HSE06 gives the complex of a regular Si–Si bond and added N close to the Si(001)–SiO2 interface (structural model 2) (1.9 Å on the silicon side of interface no. 1) (remark: one site in one model; shallow levels aren't counted; the defect moves or rebonds away from this site; its rebonding leaves an atom further out short of a bond) a stable charge with the Fermi level at the VBM of Si of 1 e and a stable charge with the Fermi level at the CBM of Si of -1 e.
HSE06 predicts that an O vacancy with added H near the interface of Hf0.5Zr0.5O2/SiO2 on Si(001) (0.1 Å into the amorphous Hf0.5Zr0.5O2 from interface 2, the first interface of SiO2 with Hf0.5Zr0.5O2) (remark: one site in one model; shallow levels aren't counted; the passivant doesn't stay bonded at the defect; includes a wider rearrangement of the stack; its depth differs with its charge) has a stable charge with the Fermi level at the VBM of Si of 3 e and a stable charge with the Fermi level at the CBM of Si of 1 e.
HISS predicts that a near-interface V_Si decorated with H at the Si3N4–Si(001) interface (3.8 Å on the silicon side of interface no. 1) (remark: one site in one model; shallow levels aren't counted; the passivant doesn't stay bonded at the defect; includes a wider rearrangement of the stack; its rebonding leaves an atom further out short of a bond; a broken-symmetry spin state) has a stable charge with the Fermi level at the VBM of Si of 2 e and a stable charge with the Fermi level at the CBM of Si of -1 e.
r2SCAN predicts that a Si vacancy with 4 added H atoms near the HfO2/Si(001) interface (3.1 Å into the silicon from its upper (001) interface with HfO2 (interface 1)) (remark: one site in one model; shallow levels aren't counted; its depth differs with its charge) has a stable charge with the Fermi level at the VBM of Si of 2 e and a stable charge with the Fermi level at the CBM of Si of 0.00 e.
TASK predicts that interstitial hydrogen near the interface between Al2O3 and Si(001) (0.5 Å into the amorphous Al2O3 from interface 1, the upper (001) face of Si against Al2O3, bonded to 1 O at charge +1, bonded to 1 Al at charge -1) (remark: one site in one model; shallow levels aren't counted; its rebonding leaves an atom further out short of a bond; its depth differs with its charge) has a stable charge with the Fermi level at the VBM of Si of 1 e and a stable charge with the Fermi level at the CBM of Si of -1 e.